First-principles data

- InCdPt10 (No. 65), 1:1 superlattice: r2SCAN meta-GGA (remark: doubtful: the average over energy may be far from the value at the Fermi level itself, and can even change the other way) DOS within ~0.4 eV of EF 0.811 states/eV per atom